Computed values

Formula & Symmetry & Theory & K$_0$ [GPa] \\
\hline
InGa2Al2P5 & R3m & PET-MAD-S 1.6 (machine-learned potential) & 76 \\
Sc$_2$YN$_3$ & P$\bar{3}$m1 & PET-MAD-S 1.6 (machine-learned potential) & 171 \\
NbHfPb$_2$O$_6$ & P4mm & MACE-MPA-0 (machine-learned potential) & 110 \\
TaTi$_3$Si$_4$ & Pmmm & PET-MAD-S 1.6 (machine-learned potential) & 139 \\
Sn$_4$Ge$_3$Si$_5$ & Cm & SevenNet-l3i5 (machine-learned potential) & 55 \\
L12 Pd$_3$Sn & Pm$\bar{3}$m & MACE-MPA-0 (machine-learned potential) & 148 \\
Sr2HfNbO6 & P4/mmm & MACE-MPA-0 (machine-learned potential) & 160 \\
Sc$_2$YLaO$_6$ & Fm$\bar{3}$m & MACE-MPA-0 (machine-learned potential) & 164 \\